Simulation summary

Q: What does r2SCAN+rVV10 on rev-vdW-DF2 geometries give for an ordered monolayer of the phosphonic acid C12H11O3P (R-PO(OH)2 → RPO3H* + ½ H2, R = biphenyl-4-yl) on unmodified nickel (111) (molecular coverage 4.81 nm⁻², 2 per periodic cell) (remark: not checked against measurements; uncertain by about 0.2 μB)?
A: The coating-induced spin moment change of the ferromagnetic slab is 0.2 μB per molecule.